At the r²SCAN level, a hexagonal BiSc₂Te(112̄8) slab (P6₃/mmc) shows a work function Φ of 3.53 eV. According to r2SCAN+rVV10, Al3Si4Sb3 (P3) has a heat of formation of -0.07 eV atom⁻¹. At the r²SCAN level, tetragonal Mn₂Mo₂NbC (P4₁2₁2) shows a cell volume per atom of 13.8 Å3/atom. According to r²SCAN, MnCN2 (R-3m) has a net magnetic moment μ of 0.00 Bohr magnetons per atom. At the r²SCAN level, tetragonal Al₂Fe₄MgSi (P4/mmm) shows a calculated band-gap energy of 0.00 eV. At the r²SCAN level, trigonal Ru₃CaSr₅H₁₈ (P3m1) shows a bulk modulus B of 54 GPa. At the r2SCAN+rVV10 level, triclinic Re(NH₃)₂O(OH)₂·2H₂O (P1̄) (remark: the magnetic order is undecided) shows a net magnetic moment μ of 0.05 Bohr magnetons per atom. At the r²SCAN level, orthorhombic MnLiTe₂ (Pbcn) shows a mass per unit volume of 5.60 g/cm^3, a crystal binding energy relative to isolated atoms of 3.03 eV atom⁻¹ and a D(E_F) of 0.32 per eV per atom. At the r²SCAN level, triclinic MoCrN₂ (P1̄) shows a cell volume per atom of 9.5 Å3/atom. According to diffusion Monte Carlo on cohesion (with LDA's fixed nodes), γ-silicon nitride (Fd3̄m) has an E_coh (DMC) of 5.90 eV atom⁻¹. As measured, Si3N4 (α, P31c) has a cohesive energy of 3993.2 kJ/mol, or 5.9124 eV per atom. According to r²SCAN, orthorhombic PdHfGe (Pnma) has a heat of formation of -0.86 eV atom⁻¹. At the r2SCAN+rVV10 level, orthorhombic YSbSe₄ (Pnma) shows a mass per unit volume of 5.84 g/cm^3, an E_hull (compound itself excluded from the hull) of 40 meV/atom and a crystal binding energy relative to isolated atoms of 4.00 eV atom⁻¹.